DFT results

r²SCAN+rVV10 gives Sc,H-codoped t-HfO2 (P42/nmc) with 6.25% Sc on the cation sublattice and 3.12% H on the anion sublattice (fully relaxed Hf30Sc2O62H2 supercell, one special quasi-random structure) (remark: the cell is held, and may deform if free) an effective IR-active phonon frequency of 175 cm-1.